Calculated properties

Q: What does NEVPT2 give for AlO8ReW (P21/m)?
A: The energy of Cr³⁺'s ⁴T2 band is 1.96 eV and the energy of Cr³⁺'s ⁴T1(F) band is 2.96 eV.

Q: What does NEVPT2 give for Ra2Sc2O5 (Ima2)?
A: The energy of Cr³⁺'s ⁴T2 band is 1.64 eV and the energy of Cr³⁺'s ⁴T1(F) band is 2.59 eV.